Simulation summary

TaNi2Te3 in P21/m, DFT-r2SCAN optimised structure, b_0 < a_0 < c_0 | r2SCAN + Boltzmann transport with a constant mean free path (remark: not checked against measurements; without dispersion, so weakly bound layers or chains may lie too far apart) | Δρ_⊥/ρ_0 (orbital, averaged over three axes, Bλ = 100 T·nm) 3.0 % | Δρ_⊥/ρ_0 (orbital, averaged over three axes, Bλ = 1000 T·nm) 76 % | three-axis-averaged longitudinal orbital magnetoresistance at Bλ = 100 T·nm 2.3 % | three-axis-averaged longitudinal orbital magnetoresistance at Bλ = 1000 T·nm 47 %
Sc4Ir7Si6 in Im-3m, at the r2SCAN equilibrium geometry | r2SCAN + spin-orbit coupling + Boltzmann transport with a constant mean free path (remark: not checked against measurements) | Δρ_⊥/ρ_0 (orbital, averaged over three axes, Bλ = 100 T·nm) 0.45 % | Δρ_⊥/ρ_0 (orbital, averaged over three axes, Bλ = 1000 T·nm) 20 % | three-axis-averaged longitudinal orbital magnetoresistance at Bλ = 100 T·nm 0.33 % | three-axis-averaged longitudinal orbital magnetoresistance at Bλ = 1000 T·nm 13 %
orthorhombic Mo2C, r²SCAN meta-GGA geometry, axes labelled b, c, a from longest to shortest | PBEsol + Boltzmann transport with a constant mean free path (remark: not checked against measurements) | Δρ_⊥/ρ_0 (orbital, averaged over three axes, Bλ = 100 T·nm) 3.1 % | Δρ_⊥/ρ_0 (orbital, averaged over three axes, Bλ = 1000 T·nm) 62 % | three-axis-averaged longitudinal orbital magnetoresistance at Bλ = 100 T·nm 1.6 % | three-axis-averaged longitudinal orbital magnetoresistance at Bλ = 1000 T·nm 27 %
ZrNi2Si2 in I4/mmm, at the r2SCAN equilibrium geometry | r2SCAN + Boltzmann transport with a constant mean free path (remark: not checked against measurements) | Δρ_⊥/ρ_0 (orbital, averaged over three axes, Bλ = 100 T·nm) 0.72 % | Δρ_⊥/ρ_0 (orbital, averaged over three axes, Bλ = 1000 T·nm) 24 % | three-axis-averaged longitudinal orbital magnetoresistance at Bλ = 100 T·nm 0.36 % | three-axis-averaged longitudinal orbital magnetoresistance at Bλ = 1000 T·nm 16 %
PdTeI in P42/mmc, at the r2SCAN equilibrium geometry | r2SCAN + Boltzmann transport with a constant mean free path (remark: not checked against measurements; without dispersion, so weakly bound layers or chains may lie too far apart) | Δρ_⊥/ρ_0 (orbital, averaged over three axes, Bλ = 100 T·nm) 1.1 % | Δρ_⊥/ρ_0 (orbital, averaged over three axes, Bλ = 1000 T·nm) 40 % | three-axis-averaged longitudinal orbital magnetoresistance at Bλ = 100 T·nm 0.72 % | three-axis-averaged longitudinal orbital magnetoresistance at Bλ = 1000 T·nm 15 %
D023 Al3Zr, at the r2SCAN equilibrium geometry | r2SCAN + Boltzmann transport with a constant mean free path (remark: not checked against measurements) | Δρ_⊥/ρ_0 (orbital, averaged over three axes, Bλ = 100 T·nm) 1.2 % | Δρ_⊥/ρ_0 (orbital, averaged over three axes, Bλ = 1000 T·nm) 41 % | three-axis-averaged longitudinal orbital magnetoresistance at Bλ = 100 T·nm 0.56 % | three-axis-averaged longitudinal orbital magnetoresistance at Bλ = 1000 T·nm 20 %
Mg5Hg3 in P63/mcm, r2SCAN structure | PBEsol + Boltzmann transport with a constant mean free path (remark: not checked against measurements) | Δρ_⊥/ρ_0 (orbital, averaged over three axes, Bλ = 100 T·nm) 7.0 % | Δρ_⊥/ρ_0 (orbital, averaged over three axes, Bλ = 1000 T·nm) 110 % | three-axis-averaged longitudinal orbital magnetoresistance at Bλ = 100 T·nm 3.6 % | three-axis-averaged longitudinal orbital magnetoresistance at Bλ = 1000 T·nm 37 %
LaNi2Sn2 in P4/nmm, at the r2SCAN equilibrium geometry | LAK + Boltzmann transport with a constant mean free path (remark: not checked against measurements) | Δρ_⊥/ρ_0 (orbital, averaged over three axes, Bλ = 100 T·nm) 2.2 % | Δρ_⊥/ρ_0 (orbital, averaged over three axes, Bλ = 1000 T·nm) 51 % | three-axis-averaged longitudinal orbital magnetoresistance at Bλ = 100 T·nm 0.91 % | three-axis-averaged longitudinal orbital magnetoresistance at Bλ = 1000 T·nm 13 %